Q: What does AM05 give for L12 TiPd3 [Pm-3m]?
A: The near-Fermi-level density of states (DOS, window half-width ≈ 0.2 eV) is 0.612 states/eV per atom and the average vF is 1.958 10⁵ m/s.

Q: What does r2SCAN+SOC give for CsFe2Sb2 (cesium iron antimonide) [I4/mmm]?
A: The near-Fermi-level density of states (DOS, window half-width ≈ 0.2 eV) is 0.516 states/eV per atom, the largest on-site spin moment is 2.393 μB and the magnitude of the largest atomic orbital magnetic moment is 0.066 μB.

Q: What does OFR2 give for HfZnBi [I4/mmm]?
A: The near-Fermi-level density of states (DOS, window half-width ≈ 0.2 eV) is 0.460 states/eV per atom.

Q: What does WC give for Pd2AgSn [P4/mmm]?
A: The near-Fermi-level density of states (DOS, window half-width ≈ 0.2 eV) is 0.617 states/eV per atom.

Task: estimate the WC result for the Ta-Ti-Mo-Pd compound TaTiMoPd [P4mm].
Answer: near-Fermi-level density of states (DOS, window half-width ≈ 0.2 eV) 0.795 states/eV per atom and average vF 3.442 10⁵ m/s

Task: estimate the TPSS result for HfZrSnSe6 [P3m1].
Answer: near-Fermi-level density of states (DOS, window half-width ≈ 0.2 eV) 0.372 states/eV per atom

Task: estimate the PBEsol result for MoCo2NiSi5 (molybdenum cobalt nickel silicide) [Cm].
Answer: near-Fermi-level density of states (DOS, window half-width ≈ 0.2 eV) 0.158 states/eV per atom

Task: estimate the rMS-RPBEl result for FeTe5 (iron telluride) [Cmmm].
Answer: near-Fermi-level density of states (DOS, window half-width ≈ 0.2 eV) 0.512 states/eV per atom, spin polarization near EF 2.11 % and largest on-site spin moment 1.918 μB